{"compound": "amorphous 3:1:2 indium-gallium-zinc oxide", "system": "O atom (bonded to 1 In and 2 Zn; to 1 In and 3 Zn without the defect; 1.45 Å from the defect) at interstitial H (charge +1; as a hydroxyl; nearest metals Zn at 2.3 Å, Zn at 2.4 Å, In at 2.6 Å, In at 2.6 Å and In at 2.8 Å)", "method": "r²SCAN", "remark": "such values missed their lab check; a learned potential made the glass", "¹⁷O quadrupolar coupling constant C_Q [MHz]": 3.09, "η (EFG)": 0.12}
{"compound": "amorphous 1:1:2 indium-gallium-zinc oxide", "system": "O atom (bonded to 1 In, 1 Ga and 2 Zn; 2.92 Å from the defect) at an O vacancy (charge +2; the missing O was bonded to 1 Ga and 2 Zn; nearest metals Zn at 1.9 Å, Zn at 2.1 Å, Ga at 2.6 Å, Ga at 3.1 Å and Zn at 3.2 Å)", "method": "r²SCAN", "remark": "such values missed their lab check; a learned potential made the glass", "¹⁷O quadrupolar coupling constant C_Q [MHz]": -3.72, "η (EFG)": 0.88}